Calculated properties

Q: What does r2SCAN + one-dimensional multiphonon theory with HSE06 coupling give for a gold-for-gallium substitution in cubic gallium phosphide (net spin 3 μB at charge +1 and 2 μB at charge 0) (remark: the spin is unsure; a lower electronic state was found; one charge would lose its carrier to a band; such values missed their lab check badly, and real capture can be far faster)?
A: The hole capture cross-section σp at 300 K via direct multiphonon emission, defect charge q = 0 before capture is 7.8e-16 cm².

Q: What does DD-RSH-CAM give for aluminum at an interstitial site in alpha-quartz germanium dioxide (remark: this charge state isn't settled)?
A: The nearest-neighbor Al-O distance (charge state +3) is 1.81 angstrom and the nearest-neighbor Al-O distance (charge state +1) is 1.67 angstrom.

Task: estimate the transition-state theory on optB88-vdW//r2SCAN+rVV10 result for the reaction C2F3O2* → CF3* + CO2 at a full inhibitor layer of CF3COOH (bound by CF3COOH → C2O2F3* + ½ H2; 6.1 per nm²) on clean Cu(111) (1.48 nm² cell) (remark: r2SCAN+rVV10 missed its lab check on layers' densities and losses; other bonds change too; with estimated vibrations).
Answer: Arrhenius activation energy of the forward reaction at 250 °C 2.65 eV, lg(k_forward/s⁻¹) at 250 °C -12.4 and log10 of the back-reaction rate constant in s⁻¹ at 250 °C 7.1

Task: estimate the DFT-r2SCAN result for a carbon–carbon defect pair (C_Al–C_Al) in α-alumina (space group R3̄c, #167) (charge -2, atom: C with 1 C at 1.31 Å and 2 O at 1.32 to 1.42 Å, part of the defect) (remark: leaves out electrons in basins with no nucleus).
Answer: ground-state partial charge on carbon from Bader analysis 1.33 e

Q: What does PBEsol ΔSCF on HSE06 geometries give for an N atom (bonded to 1 H at 1.02 Å, 2 Si at 1.82 Å and 1 Ga at 2.01 Å; bonded to the added H; 1.2 Å into the amorphous Si3N4 from the interface at the metal face (0001) of Al0.25Ga0.75N) at interstitial H (charge +1; 1.5 Å into the amorphous Si3N4 from the interface at the metal face (0001) of Al0.25Ga0.75N) in a stack of Si₃N₄/Al₀.₂₅Ga₀.₇₅N structure with polar interfaces (remark: atoms' shifts narrowly missed their lab check; one small model of the interface; includes this model's interface dipole)?
A: The N 1s XPS chemical shift relative to the average binding energy inside defect-free Al₀.₂₅Ga₀.₇₅N is 2.06 eV, the N 1s core-level shift in the initial-state approximation, relative to the average for atoms inside the Al₀.₂₅Ga₀.₇₅N in the absence of the defect is 1.32 eV and the N 1s CLS, final-state term (zero at the mean line inside defect-free Al₀.₂₅Ga₀.₇₅N) is 0.74 eV.

Task: estimate the harmonic transition-state theory on rev-vdW-DF2 result for MoO₂F* → MoO₂* + F* on Mo(111) (remark: this method missed its lab check on barriers; the saddle has no imaginary mode on a rigid slab).
Answer: log10 k_fwd (s⁻¹) at 200 °C 10.3, log10 k_fwd (s⁻¹) at 300 °C 10.8, log10 k_fwd (s⁻¹) at 400 °C 11.2 and base-10 logarithm of the per-site reverse rate constant in s⁻¹ at 300 °C and unit coverages 11.8

Q: What does PBEsol on r2SCAN geometries give for slip by 1/2[1-10] on (111) in cubic rhodium (space group Fm3̄m, #225) (remark: not checked against measurements)?
A: The γus (normal and lateral relaxation) is 522 mJ/m².

Q: What does HISS give for an oxygen divacancy (v_O–v_O) in β-gallium oxide (on the O site with 3 Ga neighbours at a mean 1.91 Å and the O site with 3 Ga neighbours at a mean 1.87 Å, net spin 0 μB at charge +2 and 1 μB at charge +1) (remark: one charge is never the lowest (negative U); the host also self-traps holes; from an extrapolated curve; such barriers missed their lab check, and real ones can be far lower)?
A: The Marcus-theory energy barrier to hole capture, initial charge +1 is 1.54 eV.

Task: estimate the optB88-vdW//rev-vdW-DF2 result for Al(C₂H₅)Cl₂(ads) on Al-terminated CuAl₂(001), θ phase (remark: the same calculation in rev-vdW-DF2 missed its lab check).
Answer: adsorption energy E_ads (negative = bound) -1.77 eV and E_f (vs. Al(s), CH₄(g), HCl(g), H₂(g)) -2.78 eV

Q: What does PBE0-D3(BJ)/SMD//B3LYP-D4 give for the aqueous cleavage of the Si-H bond of Si(OH)-H on an edge of a ten-atom cage cut from silicon and capped with H, as on a (100) face (a cluster model of silicon) by HF (3 further explicit waters, etchant at 1 mol/L, associative path) (remark: this method missed its lab check; the change with temperature is unreliable)?
A: The log10 of the Eyring rate constant per bond (s⁻¹) at 80 °C and 1 M etchant is 2.5.

Q: What does ωB97M-V//ωB97X-D3(BJ) give for the gas-phase dissociative ionization e⁻ + TaO2(OH) → TaO(OH)⁺ + O + 2 e⁻ (remark: not checked against measurements)?
A: The thermodynamic energy threshold E_thr at 0 K is 14.19 eV.

Q: What does r2SCAN-D4//PBE0-D3(BJ) give for the gas-phase reaction Si(vinyl)4 → SiH(vinyl)3 + C2H2 (remark: not checked against measurements)?
A: The enthalpy change of the reaction at 298 K is 192.2 kJ/mol.

Q: What does r2SCAN+rVV10 give for a wurtzite AlN(0001) thin-film capacitor with its top and bottom W(110) electrodes shorted together (10 cation planes thick, bcc W strained to fit the film, abrupt single-domain model, planes counted from the interface that the polarization points away from) (remark: not checked against measurements)?
A: The layer-averaged cation Bader charge (cation layer 7) is 2.40 e, the layer-averaged cation Bader charge (cation layer 8) is 2.40 e, the layer-averaged cation Bader charge (cation layer 9) is 2.39 e and the layer-averaged cation Bader charge (cation layer 10) is 2.20 e.

Task: estimate the HISS result for V_O near the a-HfO₂/a-InGa₃Zn₂O₈ interface (0.7 Å into the amorphous InGa3Zn2O8 from interface 1, at a site bonded to 1 Ga + 1 Hf + 1 Zn) (remark: one site in one model; a nearby site is lower; a lower state of another sort isn't counted; includes a wider rearrangement of the stack; not converged with the cell's size; a lower structure may be missing; the same calculation in HSE06 missed its lab check).
Answer: effective Hubbard correlation energy U of the defect at charge +1 -1.52 eV

Task: estimate the DFT-r2SCAN result for an In atom (bonded to 6 O; 2.73 Å from the defect) at interstitial H (charge -1; as a hydroxyl; nearest metals Zn at 2.7 Å, In at 2.7 Å, Ga at 3.0 Å, Ga at 3.1 Å and In at 3.2 Å) in underdense amorphous InGaZnO₄ of density 5.24 g/cm³ (remark: such values missed their lab check, which had only other elements; a learned potential made the glass; metals trap two of the electrons, and in HSE06 such forms are almost never as stable as charge +1; includes a lasting rearrangement of the glass).
Answer: quadrupole coupling constant C_Q of ¹¹⁵In 292 MHz and electric field gradient asymmetry parameter 0.48

Task: estimate the LAK result for BiRe2O6 (space group C2/c) (r2SCAN structure, axes b < c < a).
Answer: Fermi velocity averaged over the Fermi surface 3.48 ×10⁵ m/s

Task: estimate the optB88-vdW//rev-vdW-DF2 result for the dissociation of Ir(CH₃CH(CH₂)CH₃)F₅* into IrF₅* and CH₃CH(CH₂)CH₃* on Al/Ir-terminated IrAl(110) (remark: the same calculation in rev-vdW-DF2 missed its lab check; a bond is so stretched that an adsorbate may be little more than its pieces; the barrier may be far too high, as the path may not begin at the reactant's lowest pose; only an estimate, as no saddle converged).
Answer: energy barrier for the surface reaction from the adsorbed initial state 0.57 eV

Task: estimate the ωB97X-D3(BJ) result for gaseous Zr(OEt)2 (name: diethoxozirconium) (remark: a ground state's spin is unsure).
Answer: zirconium–oxygen distance (centre to ligand) 1.903 angstrom and θ(O–Zr–O) 126 degrees

Task: estimate the LAK on r2SCAN geometries result for an In atom (bonded to 5 O; to 6 O without the defect; 2.53 Å from the defect) at an O vacancy (charge 0; the missing O was bonded to 3 In and 1 Ga; nearest metals In at 1.3 Å, Ga at 2.0 Å, In at 2.4 Å, In at 2.5 Å and Zn at 3.1 Å) in amorphous In-Ga-Zn-O (In:Ga:Zn = 1:2:1) (remark: such values missed their lab check, which had only other elements; a learned potential made the glass).
Answer: quadrupole coupling constant C_Q of ¹¹⁵In 169 MHz

Task: estimate the r2SCAN+rVV10 result for Hf₀.₅Zr₀.₅O₂:Sr (Pca2₁, 3.12% cation-site substitution, 1.56% of O sites vacant for charge balance) (stress-free, one quasi-random Zr16Hf15SrO63 cell).
Answer: average Bader charge of Sr 1.59 e, average Bader charge of Hf 2.73 e, average Bader charge of Zr 2.69 e and average Bader charge of O -1.36 e

Task: estimate the DFT-HSE06 result for nitrogen at an interstitial site in orthorhombic ordered Hf₀.₅Zr₀.₅O₂ (space group Cmmm, #65) (remark: a lower state may be missing; a charge may not be stable; this method missed its lab check on levels).
Answer: zero-phonon line (ZPL) for electron capture at q = 0 3.19 eV, structural relaxation energy after a defect of charge 0 captures an electron 2.17 eV, emission peak energy for radiative electron capture in charge state 0 1.02 eV and emission bandwidth at 300 K for electron capture by a center of charge 0 0.91 eV

Task: estimate the DFT-PBEsol result for the band of the C-H stretch of CH3 bonded to N (mixed with the symmetric C-H stretch of CH2 bonded to C and N; the 4th highest in wavenumber of 4 such; 2 modes per cell) at the reacting site after the step N-H* + Hf(NEtMe)4 → N-Hf(NEtMe)3* + HNEtMe on β-Si₃N₄(0001) with surface densities of 6.0 nm⁻² for NH₂ and 6.0 nm⁻² for NH (1.5 nm² cell) (remark: the product may have lower forms).
Answer: average length of the bonds undergoing the stretching vibration 1.116 angstrom

Task: estimate the r2SCAN with semicore states result for an O atom (bonded to 1 In, 1 Ga and 2 Zn at 1.94 to 2.19 Å) in amorphous In-Ga-Zn-O (In:Ga:Zn = 3:1:2) (defect-free, quenched sample 2) (remark: such values missed their lab check; a learned potential made the glass).
Answer: oxygen-17 quadrupolar coupling C_Q -3.57 MHz

Task: estimate the DFT-r2SCAN result for an O atom (neighbours In at 2.12 Å (which has 5 O), In at 2.20 Å (6 O), In at 2.31 Å (6 O), In at 2.33 Å (5 O)) in amorphous In-Ga oxide (In:Ga = 2:1) (defect-free, quenched sample 1) (remark: not checked against measurements; a learned potential made the glass).
Answer: O 1s binding energy shift without final-state effects, relative to the O average in the defect-free film 0.12 eV

Task: estimate the ωB97X-D3(BJ) result for the MoO₂Br₂ + SiH₂Cl₂ → MoH(O)₂Br + SiHBrCl₂ TS (ligand exchange, gas phase) (singlet path).
Answer: breaking Mo–Br bond length 2.59 angstrom, bond order (Mayer) of the Mo–Br bond undergoing cleavage 0.65, breaking Si–H bond length 1.61 angstrom, bond order (Mayer) of the Si–H bond undergoing cleavage 0.48, interatomic distance R(Mo-H) of the incipient bond 1.82 angstrom and Mayer bond order of the incipient Mo···H bond 0.40

Task: estimate the r2SCAN+rVV10//rev-vdW-DF2 result for the surface step CH₃C(CH₂)CHC(CH₃)CH₂O* + O* → CH₃C(CH)CHC(CH₃)CH₂O* + OH* on the (0001) face of ruthenium (remark: the same calculation in rev-vdW-DF2 missed its lab check).
Answer: activation barrier from reactants adsorbed at infinite separation 1.55 eV

Q: What does CCSD(T)//ωB97X-D3(BJ) give for the gas-phase insertion reaction of SiF₂ with NbF₅ giving Nb(SiF₃)F₄ (remark: the same calculation in ωB97M-V missed its lab check on transition metals' reaction enthalpies)?
A: The ΔH of reaction at 298 K is -113.2 kJ/mol.

Task: estimate the transition-state theory on ωB97M-V//r2SCAN+rVV10 result for tetrakis(dimethylamido)hafnium adsorbed on a full inhibitor layer of butanethiol (bound by BuSH + OH* → C4H9S* + H2O; 3.0 per nm²) on hydroxylated m-ZrO₂(1̄11) surface (4.5 bridging OH/nm²) (1.33 nm² cell) (remark: not checked against measurements; with estimated vibrations).
Answer: Arrhenius E_des for intact molecular desorption at 250 °C 1.06 eV, base-10 logarithm of the rate constant for desorption of the intact molecule in s⁻¹ at 150 °C 6.4, base-10 logarithm of the rate constant for desorption of the intact molecule in s⁻¹ at 250 °C 8.9 and base-10 logarithm of the rate constant for desorption of the intact molecule in s⁻¹ at 350 °C 10.5

Q: What does transition-state theory on RPBE//r2SCAN+rVV10 give for the reaction BCl3(g) + H* → BCl2* + HCl(g) (exchange with a surface group; the two bonds swap partners) at a surface Ge atom on H-terminated Ge(111) (1.25 nm² cell) (remark: not checked against measurements)?
A: The log10 of the reaction rate per free site in s⁻¹ from the gas at 1 Torr and 300 °C is -15.2, the log10 of the reaction rate per free site in s⁻¹ from the gas at 1 Torr and 400 °C is -12.6 and the log10 of the reaction rate per free site in s⁻¹ from the gas at 1 Torr and 500 °C is -10.6.

Q: What does TASK on r2SCAN+rVV10 geometries give for 2H-MoSe₂ (P63/mmc) with 12.5% of the Mo atoms replaced by Nb (2.0×10²¹ cm⁻³) (bulk layered crystal, periodic array of neutral dopants, at the undoped r2SCAN+rVV10 lattice, no spin-orbit coupling) (remark: not checked against measurements; the sampled k-points may miss some valleys)?
A: The E_VBM − EF of the pure host at equal hole concentration with a homogeneous compensating background charge is 0.479 eV.

Task: estimate the DFT-r2SCAN result for oxygen vacancy in amorphous In–Ga–Zn–O (In:Ga:Zn = 2:3:1) (174-atom sample no. 2) (remark: a learned potential made the glass; not checked against measurements; corrected for the glass's own relaxation).
Answer: long-range migration enthalpy Em from the ground-state site, q = +2 1.77 eV

Task: estimate the DFT-r2SCAN result for Ni-Si divacancy in cubic trinickel silicide (space group Pm3̄m, #221) (remark: this method missed its lab check on diffusion in compounds; uses lower magnetic states in which it wasn't relaxed).
Answer: effective E_f of the defect in stoichiometric material at 300 °C 3.48 eV